Calculated properties

[GFN1-xTB (tight binding)] tetragonal C5GeSi4 (I-4m2, no. 119), uniaxial strain ε = -2.4% along [110]: hole mass (harmonic mean over directions) = 0.712 m_e, energy relative to the unstrained cell = 4.884 meV/atom, uniaxial stress, positive in tension = -5.594 GPa
[PBE] 2H delafossite CuInO2 (remark: doubtful): hole mass (harmonic mean over directions) = 2.813 m_e